TaIr2 [P6422] was studied in r2SCAN, where its near-Fermi-level density of states (DOS, window half-width ≈ 0.2 eV) equals 0.894 states/eV per atom. Within MS2, WMoSSe₃ [P2₁/m, No. 11] (external pressure of 1 GPa) is found to have a theoretical band gap E_g of 0.91 eV. LiVC₂O₆ [R3̄, No. 148] was studied in PBEsol, where its mean atomic volume equals 9.1 Å3/atom. TeAsI [P2₁/m, No. 11] was studied in HSE06+D3, where its theoretical band gap E_g equals 1.31 eV. Within HSE06+D3, La4HF3Cl8 [Imm2] is found to have a maximum first-shell H–neighbour separation r_max of 2.387 Å. Within r2SCAN, NbTaCo₃Ir [R3m, No. 160] (remark: doubtful; without LO-TO splitting) is found to have an ω_max(Γ) of 353 cm^-1. Ni₃Pt₄Cu [P4/mmm, No. 123] (uniaxially strained by +2% along [001]) was studied in PBEsol, where its near-Fermi-level density of states (DOS, window half-width ≈ 0.2 eV) equals 1.379 states/eV per atom, its spin polarization ratio near the Fermi energy equals -43.81 %, its highest spin moment of any atom equals 0.695 μB, its magnetocrystalline anisotropy energy (positive for an easy axis) equals 0.204 meV/atom, its E_MCA/V (easy axis positive) equals 2.508 MJ/m³ and its orbital moment of the most magnetic element equals 0.017 μB. BaCeAuTe₃ [Cmcm, No. 63] was studied in TASK, where its net magnetization equals 0.17 Bohr magnetons per atom.